First-principles data

| Formula | Symmetry | System | Functional | Result |
|---|---|---|---|---|
| orthorhombic VTa3O8 | Cmmm, No. 65 | - | vdW-DF-C09 | density of states within about 0.4 eV of the Fermi energy 0.402 states/eV per atom; spin polarization near the Fermi level 24.23 %; max. atomic spin moment m_s 2.218 Bohr magnetons |
| tetragonal Al2FeLa3O9 | P4/mmm, No. 123 | -2% biaxial strain in the (110) plane | PBEsol | density of states within about 0.4 eV of the Fermi energy 0.187 states/eV per atom; spin polarization near the Fermi level -64.78 %; energy relative to the unstrained structure 12.50 meV atom⁻¹; average in-plane stress (tensile positive) -9.127 GPa |
| monoclinic VTaNb4C2N4 | Cm, No. 8 | - | r2SCAN+rVV10 | density of states within about 0.4 eV of the Fermi energy 0.470 states/eV per atom |
| ZrTaC2 | Pmm2 | -0.75% biaxial strain in the (001) plane | PBEsol | density of states within about 0.4 eV of the Fermi energy 0.273 states/eV per atom; average in-plane stress (tensile positive) -4.756 GPa |